Simulation summary

At the OFR2 level, CoNiSc₁₀ (space group P1̄) (remark: doubtful: it includes the strain energy of another functional's geometry) shows a formation energy of -0.11 eV/atom.
According to r2SCAN+D4, Cu₇InO₄ (space group C2/m) (remark: doubtful: it includes the strain energy of another functional's geometry) has a formation energy of -0.50 eV/atom.
According to PBEsol, ordered Ti₂ZnAl₁.₅Ga₁.₅ (space group Cm) has a formation energy of -0.45 eV/atom.
According to GAM, CuNi₅ (space group P6̄m2) (remark: doubtful: it includes the strain energy of another functional's geometry) has a formation energy of 0.06 eV/atom.